Calculated properties

With r²SCAN, we obtain for the zinc–vacancy pair moving on the titanium sublattice in α-Ti (P63/mmc) (path: the lowest for long-range travel within one plane) (remark: a rival form or path lies close; the same calculation in PBEsol missed its lab check) a volume of migration, defined as +∂Em/∂p of 0.9 Å3, a dE_m/dε for in-plane biaxial strain, (001) plane (ε > 0 in tension) of -82 meV/%, a lowest (signed) strain coefficient of the migration energy among orientations, under uniaxial tension along [100] of -63 meV/% and an upper limit over orientations of the slope of hopping barrier versus tensile strain, uniaxial loading along [100] of 49 meV/%.
With r²SCAN, we obtain for Ce-doped o-ZrO2 (Pca2₁) at 12.5% of the cation sites, with the dopants layered in successive adjacent cation planes perpendicular to a (no external stress, supercell composition Zr28Ce4O64) a lattice constant a of 5.326 Å, a unit-cell parameter b of 5.124 Å and a c-axis lattice parameter of 5.146 Å.
Calculations on an O atom (bonded to 3 Ga; 3.99 Å from the defect) at an O vacancy holding one H (charge -1; as H on metal; the missing O was bonded to 1 In, 2 Ga and 1 Zn; nearest metals Ga at 1.9 Å, Ga at 2.2 Å, In at 2.3 Å, Ga at 2.9 Å and Zn at 3.0 Å) in InGaZnO4 in a low-density amorphous state at 4.75 g/cm³ with HSE06 on r2SCAN geometries (remark: such values missed their lab check; a learned potential made the glass; metals trap two of the electrons, and in HSE06 such forms are almost never as stable as charge +1) yield an electric quadrupole coupling constant C_Q of the O-17 nucleus of 5.29 MHz.
Calculations on the reaction ZrI2* + 2 F* → Zr vacancy + ZrF2I2(g) at a top Zr atom (originally bonded to already come out onto the surface, 6.4 Å from its site, and has 6 F) on fluorinated (-111)-oriented slab of monoclinic ZrO2 with 18.0 × 10¹⁴ fluorine atoms per cm² (for a reconstructed variant of the surface, lateral cell area 1.33 nm²) with HSE06-D3(BJ)//r2SCAN+rVV10 (remark: not checked against measurements; a state may be metastable; the surface has many rebuilt forms, and lower ones may exist; the surface is metastable, as it has a lower form) yield an energy required for desorption of the etch product of 2.53 eV.
Calculations on a C atom (in C2H5O; bonded to 3 H and C) of reacted EtOH (split into C2H5O (on Ga) and H (on N)) on bare GaN(10-10) surface (surface concentration Γ = 1.01 nm⁻²) with r2SCAN on r2SCAN+rVV10 geometries (remark: other products may be lower) yield a Bader atomic charge q(C) in the electronic ground state of -0.04 e, a Bader charge of C with the core hole (hole charge included) of -1.10 e and an adsorbate Bader electron gain in the core-hole state (overstates charge transfer) of 0.16.
Calculations on gaseous AlMe2Et (name: ethyldimethylaluminium) with ωB97M-V//ωB97X-D3(BJ) yield a carbon 2p content of the orbital vacated by vertical electron removal of 73 %, a hydrogen 1s content of the orbital vacated by vertical electron removal of 12 %, an aluminum 3p content of the orbital vacated by vertical electron removal of 8 %, a carbon 2s content of the orbital vacated by vertical electron removal of 4 % and a root-mean-square (RMS) radius of the orbital from which the electron is removed in vertical ionization of 2.0 Å.
With rev-vdW-DF2//r2SCAN+rVV10, we obtain for SiHCl3(ads) on surface-fluorinated α-phase Al2O3(0001) with 15.3 bridging F per 100 Å² (undissociated, 0.73 molecules/nm²) (remark: not checked against measurements) an energy of adsorption, negative when adsorption is favorable of -0.28 eV.
With transition-state theory on rev-vdW-DF2//r2SCAN+rVV10, we obtain for the etch step (*O)2SiF2 + HF(g) → (*O)SiF3 + *OH (HF breaking the Si-O back bond, with a neighbouring group of the surface as the proton's relay; once the site has reacted with 1 HF) on a-SiO2 slab carrying 1.4 free OH per nm² of surface (site: Si, initial bonds: F 1.58 Å, F 1.58 Å, O 1.59 Å, O 1.60 Å, bond broken: 1.60 Å, cell area: 1.45 nm²) (remark: r2SCAN+rVV10 missed its lab check on barriers; one patch of a glass that a learned potential made; one site of one small amorphous model; other bonds change too; the surface is metastable, as it has a lower form) a base-10 logarithm of the reaction rate in s⁻¹ per unoccupied site, starting from the gaseous reactant at 1 Torr and 25 °C of -11.2, a base-10 logarithm of the reaction rate in s⁻¹ per unoccupied site, starting from the gaseous reactant at 1 Torr and 250 °C of -5.0, a base-10 logarithm of the reaction rate in s⁻¹ per unoccupied site, starting from the gaseous reactant at 1 Torr and 600 °C of -1.7, a log10 of the rate constant in s⁻¹ for reaction from the adsorbed state at 25 °C of -7.6, a log10 of the rate constant in s⁻¹ for reaction from the adsorbed state at 250 °C of 1.1 and a log10 of the rate constant in s⁻¹ for reaction from the adsorbed state at 600 °C of 5.7.